First-principles data

tetragonal RbMg₄Sb₃ (P4/mmm), external pressure of 2 GPa | GW (G0W0 from HSE06) | calculated band gap: 1.35 eV
monoclinic Sc₂InGaN₄ (Pm) | DFT (r2SCAN) | volume: 13.8 Å³/atom
orthorhombic FrNiH (Cmcm) | DFT (r2SCAN) | volume: 24.4 Å³/atom
trigonal Ga₃Al₂BAs₆ (P3m1), ε_biax = +1.6% in the (0001) plane | hybrid DFT (HSE06) (remark: without LO-TO splitting) | top optical phonon: 652 cm-1